DFT results

According to PBEsol, tetragonal Ti3Co2Cu2 (I4/mmm, tetragonal) has a unit cell dimension a of 2.980 Å, a c-axis lattice parameter of 20.29 Å, a ρ_calc of 7.164 g cm⁻³, an average nearest-neighbor distance of 2.525 Å, a smallest first-neighbour distance of cobalt of 2.499 Å and a d_max from Co to its first coordination shell of 2.980 Å.

According to r2SCAN+D3(BJ), triclinic C8H6N2O2Te4 (P-1, triclinic) (under biaxial strain of +3% in the (010) plane) has a unit cell dimension a of 4.370 Å, a b of 6.706 Å, a c-axis lattice parameter of 11.89 Å, a ρ_calc of 3.346 g cm⁻³, an average nearest-neighbor distance of 1.362 Å and a smallest first-neighbour distance of tellurium of 2.035 Å.

According to r2SCAN, Pb3CdSnTe5 (R3m) (+1.6% biaxial strain in the (0001) plane) has a unit cell dimension a of 4.607 Å, a c-axis lattice parameter of 54.58 Å, a ρ_calc of 7.404 g cm⁻³, an average nearest-neighbor distance of 3.199 Å, a smallest first-neighbour distance of cadmium of 3.111 Å and a d_max from Cd to its first coordination shell of 3.113 Å.

According to r2SCAN, orthorhombic SnGe2SiO8 (Cmmm, orthorhombic) (uniaxially strained by -1.6% along [010]) has a unit cell dimension a of 6.209 Å, a b of 6.235 Å, a c-axis lattice parameter of 5.877 Å, a ρ_calc of 6.131 g cm⁻³, an average nearest-neighbor distance of 1.850 Å and a smallest first-neighbour distance of germanium of 1.893 Å.

When unstrained NbO (Pm-3m) is measured, a = 4.21 Å (X-ray diffraction) and the density is 7.26 g/cm³ (293 K). At the r2SCAN level, cubic NbO (niobium(II) oxide) (Pm-3m, cubic) (uniaxially strained by +1.5% along [111]) shows a unit cell dimension a of 4.226 Å, a ρ_calc of 7.190 g cm⁻³, an average nearest-neighbor distance of 2.113 Å, a smallest first-neighbour distance of oxygen of 2.113 Å, a d_max from O to its first coordination shell of 2.113 Å and a mean lateral strain ε_lat of -0.444 %.

At the r2SCAN level, tetragonal Ti3Ag2 (I4/mmm, tetragonal) shows a unit cell dimension a of 3.193 Å, a c-axis lattice parameter of 16.61 Å, a ρ_calc of 7.045 g cm⁻³ and an average nearest-neighbor distance of 2.789 Å.

According to r2SCAN, Ga5AlN3As3 (P3m1) (+1.2% biaxial strain in the (0001) plane) has a unit cell dimension a of 3.612 Å, a c-axis lattice parameter of 17.88 Å, a ρ_calc of 5.282 g cm⁻³, an average nearest-neighbor distance of 2.101 Å, a smallest first-neighbour distance of nitrogen of 1.957 Å and a d_max from N to its first coordination shell of 2.148 Å.

At the r2SCAN+D3(BJ) level, monoclinic TaW2ReS8 (Cm, monoclinic) (uniaxially strained by -1% along [001]) shows a unit cell dimension a of 24.66 Å, a b of 3.247 Å, a c-axis lattice parameter of 5.494 Å, a ρ_calc of 7.674 g cm⁻³, an average nearest-neighbor distance of 2.398 Å and a smallest first-neighbour distance of sulfur of 2.378 Å.

At the r2SCAN level, rhombohedral Sn3Si2 (R-3m, rhombohedral) (under biaxial strain of -2% in the (0001) plane) shows a unit cell dimension a of 4.241 Å, a c-axis lattice parameter of 53.66 Å, a ρ_calc of 4.915 g cm⁻³, an average nearest-neighbor distance of 2.542 Å, a smallest first-neighbour distance of silicon of 2.346 Å and a d_max from Si to its first coordination shell of 2.601 Å.

According to r2SCAN, CuTi2Te4 (C2/m) has a unit cell dimension a of 14.64 Å, a b of 3.881 Å, a c-axis lattice parameter of 6.723 Å, a ρ_calc of 6.553 g cm⁻³, an average nearest-neighbor distance of 2.755 Å and a conventional unit cell angle β of 117.3 °.

According to PBEsol, Mn2Ir2Co2GaSi (P-4m2) (+0.75% biaxial strain in the (001) plane) has a unit cell dimension a of 4.135 Å, a c-axis lattice parameter of 5.792 Å, a ρ_calc of 11.90 g cm⁻³, an average nearest-neighbor distance of 2.505 Å, a smallest first-neighbour distance of manganese of 2.486 Å and a d_max from Mn to its first coordination shell of 2.563 Å.

According to r2SCAN, tetragonal V2CrMo3Mn6 (I4mm, tetragonal) (external pressure of 4.5 GPa) has a unit cell dimension a of 4.039 Å, a c-axis lattice parameter of 17.79 Å, a ρ_calc of 8.827 g cm⁻³, an average nearest-neighbor distance of 2.458 Å, a smallest first-neighbour distance of manganese of 2.418 Å and a d_max from Mn to its first coordination shell of 2.856 Å.

At the HSE06+D3 level, rhombohedral Sb2Sc2Se3Te3 (R3m, rhombohedral) (under biaxial strain of -1.5% in the (0001) plane) shows a unit cell dimension a of 3.979 Å, a c-axis lattice parameter of 59.22 Å, a ρ_calc of 5.848 g cm⁻³, an average nearest-neighbor distance of 2.812 Å, a smallest first-neighbour distance of selenium of 2.658 Å and a d_max from Se to its first coordination shell of 3.077 Å.

According to r2SCAN, Sc5InN6 (P4/mmm) has a unit cell dimension a of 3.205 Å, a c-axis lattice parameter of 13.65 Å, a ρ_calc of 5.016 g cm⁻³ and an average nearest-neighbor distance of 2.244 Å.

At the r2SCAN level, trigonal TiNbC (P-3m1, trigonal) (ordered, space group P-3m1, 25% unlike pairs) shows a unit cell dimension a of 3.089 Å, a c-axis lattice parameter of 19.75 Å, a ρ_calc of 6.220 g cm⁻³ and an average nearest-neighbor distance of 2.162 Å.

When ZnP2 (phase not stated) at ambient pressure is measured, the density is 3.51 g/cm³. At the HSE06 level, orthorhombic ZnP2 (zinc diphosphide) (Pna21, orthorhombic) (external pressure of 10 GPa) shows a unit cell dimension a of 8.995 Å, a b of 4.951 Å, a c-axis lattice parameter of 4.828 Å, a ρ_calc of 3.933 g cm⁻³, an average nearest-neighbor distance of 2.171 Å and a smallest first-neighbour distance of phosphorus of 2.122 Å.